DFT results

A La–Ga defect pair (La_{Zr}–Ga_{Hf}) in ordered Hf0.5Zr0.5O2 (space group Pc, no. 7) (polar orthorhombic phase, Hf and Zr in alternate (001) planes, charge -1, spin 1/2, about C1 symmetry, nucleus: Zr with 7 O at 2.05 to 2.30 Å, 2.15 Å from the atom with the most spin) was studied in DFT-HSE06 (remark: this charge is never the stable one; the isotropic part lacks core polarization), where its ⁹¹Zr anisotropic hyperfine coupling constant b (A∥ = a + 2b) equals -0.44 MHz.
Within DFT-HSE06, Cr on Zr's site in monoclinic ZrO2 (space group P21/c) (charge -2, spin 2, about C1 symmetry, nucleus: Zr with 7 O at 2.05 to 2.32 Å, 3.52 Å from the atom with the most spin) (remark: hardly checked against measurements for such a metal; the isotropic part lacks core polarization) is found to have a ⁹¹Zr anisotropic hyperfine coupling constant b (A∥ = a + 2b) of -0.18 MHz.